[DFT (r2SCAN)] ZnSc4N3 (P63/mmc): Drude plasma energy ħΩ_p = 2.96 eV, √⟨v_F²⟩ = 3.33 ×10⁵ m/s, ρ·λ = 22.6 ×10⁻¹⁶ Ω m², minimum unscreened plasma frequency = 1.29 eV, plasma frequency along the direction where it is highest = 3.51 eV, best-axis ρλ = 16.5 ×10⁻¹⁶ Ω m²
[DFT (r2SCAN)] Sc2Ni2Ga (No. 65): Drude plasma energy ħΩ_p = 4.72 eV, √⟨v_F²⟩ = 4.96 ×10⁵ m/s, ρ·λ = 11.6 ×10⁻¹⁶ Ω m², minimum unscreened plasma frequency = 2.79 eV, plasma frequency along the direction where it is highest = 5.60 eV, best-axis ρλ = 8.23 ×10⁻¹⁶ Ω m²
[DFT (r2SCAN)] Pd7Pt3 (No. 12): Drude plasma energy ħΩ_p = 5.82 eV, √⟨v_F²⟩ = 3.66 ×10⁵ m/s, ρ·λ = 6.64 ×10⁻¹⁶ Ω m², minimum unscreened plasma frequency = 5.67 eV, plasma frequency along the direction where it is highest = 5.95 eV, best-axis ρλ = 6.40 ×10⁻¹⁶ Ω m²
[DFT (r2SCAN)] YRhIn (No. 62): Drude plasma energy ħΩ_p = 3.59 eV, √⟨v_F²⟩ = 4.51 ×10⁵ m/s, ρ·λ = 18.1 ×10⁻¹⁶ Ω m², minimum unscreened plasma frequency = 2.23 eV, plasma frequency along the direction where it is highest = 4.59 eV, best-axis ρλ = 11.1 ×10⁻¹⁶ Ω m²
[DFT (r2SCAN)] Sc4PdPt5 (No. 12): Drude plasma energy ħΩ_p = 3.63 eV, √⟨v_F²⟩ = 4.11 ×10⁵ m/s, ρ·λ = 16.7 ×10⁻¹⁶ Ω m², minimum unscreened plasma frequency = 3.01 eV, plasma frequency along the direction where it is highest = 3.91 eV, best-axis ρλ = 14.6 ×10⁻¹⁶ Ω m²
[DFT (r2SCAN)] Ta32N3 (No. 10): Drude plasma energy ħΩ_p = 4.30 eV, √⟨v_F²⟩ = 3.75 ×10⁵ m/s, ρ·λ = 10.5 ×10⁻¹⁶ Ω m², minimum unscreened plasma frequency = 2.79 eV, plasma frequency along the direction where it is highest = 6.28 eV, best-axis ρλ = 5.10 ×10⁻¹⁶ Ω m²
[DFT (r2SCAN)] Eu2(AsO4)(CO3) (P-1): Drude plasma energy ħΩ_p = 0.18 eV, √⟨v_F²⟩ = 0.11 ×10⁵ m/s, ρ·λ = 181 ×10⁻¹⁶ Ω m², minimum unscreened plasma frequency = 0.14 eV, plasma frequency along the direction where it is highest = 0.21 eV, best-axis ρλ = 132 ×10⁻¹⁶ Ω m²
[DFT (r2SCAN)] Ti6SiSb2 (No. 189): Drude plasma energy ħΩ_p = 1.53 eV, √⟨v_F²⟩ = 2.08 ×10⁵ m/s, ρ·λ = 45.0 ×10⁻¹⁶ Ω m², minimum unscreened plasma frequency = 1.49 eV, plasma frequency along the direction where it is highest = 1.62 eV, best-axis ρλ = 38.7 ×10⁻¹⁶ Ω m²